Computed values

- dissociation of adsorbed CH3NH into CH2NH* and H* on Si-terminated NbSi2(10-12): r2SCAN+rVV10//rev-vdW-DF2 (remark: not checked against measurements) reaction energy (each species adsorbed separately) 0.46 eV
- Ta(110) (clean surface), ordered monolayer of the thiol C4H10S (R-SH → RS* + ½ H2, R = butyl): optB88-vdW on rev-vdW-DF2 geometries (remark: not checked against measurements; a small difference, which magnifies errors) reaction energy per added molecule (on going from 3.72 to 4.35 per nm², negative if favourable) -2.8 eV, reaction energy per added molecule (on going from 4.35 to 5.21 per nm², negative if favourable) -2.1 eV
- amorphous In-Zn-O with In:Zn = 1:3, O atom (bonded to 1 In and 3 Zn; 2.96 Å from the defect) at an O vacancy holding one H (charge -1; as H on metal; the missing O was bonded to 1 In and 3 Zn; nearest metals Zn at 1.5 Å, Zn at 2.0 Å, Zn at 2.1 Å, In at 2.1 Å and In at 3.5 Å): LAK on r2SCAN geometries (remark: such values missed their lab check; a learned potential made the glass; it may ionize in a larger cell; metals trap two of the electrons, and in HSE06 such forms are almost never as stable as charge +1) quadrupole coupling C_Q of ¹⁷O -2.51 MHz
- bare RuAl (110) substrate, surface Ru atom (bonded to 6 Al and 4 Ru, and to C and O of the adsorbate; level with the adsorbate-free surface's top heavy atom) beside intact adsorbed acetone, adsorbed at a surface density of 1.00 × 10¹⁴ per cm²: r2SCAN on r2SCAN+rVV10 geometries Bader charge of Ru (ground state) -1.18 e, Bader charge of Ru (with the core hole, counting its charge) -1.19 e
- free-standing (001) slab of polar orthorhombic (Pca21) HfO2 with 6 cation layers, polar axis c, 1×2 cell, with 2 × (OH⁻ added on the positive face and H⁺ added on the negative face), doped with 1 N for O and 1 F for O per 52 Å² cell, dopants in the outermost cation layer at the polarization's negative face: PBEsol on r2SCAN+rVV10 geometries (remark: not checked against measurements; sensitive to the arrangement of H) change on doping in the vacuum-level step (polarization's positive face minus polarization's negative face) -0.89 eV
- AlH3(N(CH3)3) adsorbed on Rh(111) precovered with 6.0 Cl per nm², in-plane cell area 1.01 nm²: r2SCAN+rVV10//rev-vdW-DF2 (remark: the same calculation in rev-vdW-DF2 missed its lab check on clean surfaces; an adsorbed state may be short-lived; it may split as it lands; the slab's lower magnetic state isn't used) adsorption energy (negative if bound) -4.02 eV, change in adsorption energy from the clean surface (positive if weaker) 0.62 eV
- the gas-phase dissociative ionization e⁻ + Si(OH)(OEt) → Si(OH)⁺ + OEt + 2 e⁻: ωB97M-V//ωB97X-D3(BJ) (remark: not checked against measurements; a structure keeps a stray imaginary mode) thermochemical threshold energy at 0 K 11.23 eV
- Si dangling bond back-bonded to two Si and one O near the interface of the HfO2/SiO2/Si(001) stack, 0.6 Å into the Si from interface 1, the upper (001) face of Si against SiO2, total charge 0, reaction: Si-H + HF → Si-F + H2: r2SCAN+rVV10 + transition-state theory with a kT/h prefactor (remark: one path at one site in one model; not checked against measurements) log10 of the zero-point-corrected forward rate per second (at 125 °C) 4.2, log10 of the zero-point-corrected forward rate per second (at 400 °C) 8.0, log10 of the zero-point-corrected reverse rate per second (at 125 °C) -21.8, log10 of the zero-point-corrected reverse rate per second (at 400 °C) -7.4
- dissociative ionization of gaseous Ir(CO)(N2) by electron impact to give Ir(CO) + N2⁺ + 2 e⁻: CCSD(T)//ωB97X-D3(BJ) (remark: not checked against measurements) thermochemical threshold energy at 0 K 16.58 eV
- β-silicon nitride, nearest-neighbor B_Si–H_i pair, charge -1, spin 1/2, about C1 symmetry, nucleus: Si with 4 N at 1.73 to 1.76 Å, 2.57 Å from the atom with the most spin: PBEsol on HSE06 geometries (remark: this charge is never the stable one) net spin on the atom (in its Voronoi cell) -0.001 electrons
- Pd4SrB (#62), crystal structure from r2SCAN, cell edges b, a, c in order of increasing length: LAK + Boltzmann transport with a constant mean free path (remark: the same calculation in r2SCAN missed its lab check; the mean Hall coefficient's sign depends on the scattering that is assumed; so anisotropic that a polycrystal's value can lie far from the mean) ordinary weak-field Hall coefficient at 295 K (negative if electron-like) (field along a) 8.37 ×10⁻¹⁰ m³/C, ordinary weak-field Hall coefficient at 295 K (negative if electron-like) (field along b) -3.07 ×10⁻¹⁰ m³/C, ordinary weak-field Hall coefficient at 295 K (negative if electron-like) (field along c) -7.02 ×10⁻¹⁰ m³/C, ordinary weak-field Hall coefficient at 295 K (negative if electron-like) (averaged over directions) -0.574 ×10⁻¹⁰ m³/C
- gaseous Nb(NH2)3⁻, quartet, anion of: triamidoniobium: ωB97X-D3(BJ) (remark: a ground state's spin is unsure) zero-point energy 1.941 eV